Calculated properties

* Sn2SeTe (Pmn21): HSE12 calculated bandgap 0.93 eV
* In4Al3P5As2 (R3m): PET-MAD-S 1.6 (machine-learned potential) elastic stiffness c44 30.48 GPa, polycrystalline Poisson's ratio ν (Hill average) 0.285, empirical Vickers hardness estimate 5.114 GPa, longitudinal sound velocity v_l (polycrystalline) 5.204 km s⁻¹, S-wave velocity of the polycrystalline material 2.855 km s⁻¹, Debye temperature from elastic constants 328.0 K
* ruthenium nickel silicide (Ru3Ni2Si5) (R-3m, no. 166): DFT (PBEsol) E_f -0.46 eV atom⁻¹
* strontium antimonide (SrSb4) (P2_1/c, no. 14): PET-MAD-S 1.6 (machine-learned potential) bulk elastic modulus 27 GPa
* Ag2Pd2SbAs (P4mm, no. 99): vdW-DF-cx (remark: doubtful: it includes the strain energy of another functional's geometry) E_f -0.07 eV atom⁻¹
* SnGeC10 (P3m1, no. 156): GFN1-xTB (tight binding) volume per atom 8.6 Å^3/atom
* MnFe2Pd2Ni7 (Pmm2), +1.5% biaxial strain in the (001) plane: rMS-RPBEl DOS within ~0.4 eV of E_F 0.628 states/eV per atom, spin polarization P close to the Fermi level -48.99 %, maximum spin magnetic moment on a single atom 3.647 μ_B
* intermetallic Sr4CaCu (P4/mmm, no. 123): DFT (PBEsol) (remark: doubtful) DOS within ~0.2 eV of E_F 0.980 states/eV per atom
* intermetallic TiCo2Al2 (R3m, no. 160): PET-OMat-S (machine-learned potential) E_f -0.18 eV atom⁻¹
* Hf2SnS5Se (P3m1, no. 156), biaxial ε_∥ = -1.5%, (0001) plane: rev-vdW-DF2 volume per atom 22.3 Å^3/atom
* intermetallic CrMo3 (Fm-3m, no. 225), P = 5 GPa: optB88-vdW (remark: doubtful) average electron speed at the Fermi level 3.516 10⁵ m/s
* strontium gold antimonide (Sr2AuSb) (Fm-3m, no. 225): WC calculated bandgap 0.51 eV
* B2 CoGa (Pm-3m, no. 221), biaxial ε_∥ = -1.5%, (111) plane: DFT (r2SCAN) DOS within ~0.2 eV of E_F 0.600 states/eV per atom, average electron speed at the Fermi level 2.685 10⁵ m/s, energy difference ΔE with respect to the unstrained lattice 6.704 meV atom⁻¹, avg. in-plane stress (+ = tension) -6.390 GPa
* indium gallium aluminum nitride (In2GaAlN4) (Amm2, no. 38): revTPSS calculated bandgap 0.51 eV
* In3AsSb2 (P-3m1), P-3m1 order with 17% unlike pairs: hybrid DFT (HSE06) calculated bandgap 0.00 eV
* intermetallic Hf2CrPt (P4/mmm, no. 123): hybrid DFT (HSE06) volume per atom 17.7 Å^3/atom